First-principles data

At the HSE06 level, the divacancy in C (Fd-3m) (charge 0, spin 1, about C2 symmetry, nucleus: C with 4 C at 1.53 to 1.55 Å, 2.43 Å from the atom with the most spin, mean of 6 alike) (remark: the ground state is unsure; may be spin-contaminated) shows an isotropic ¹³C hyperfine coupling constant of 14.4 MHz, an axial component b of the carbon-13 hyperfine tensor (A∥ = a + 2b) of 2.17 MHz, a Voronoi atomic spin population ρ of 0.033 electrons, an atomic s spin population ρ$_{s}$ (PAW sphere) of 0.004 electrons and a p contribution to the site's PAW-sphere spin magnetisation of 0.021 electrons.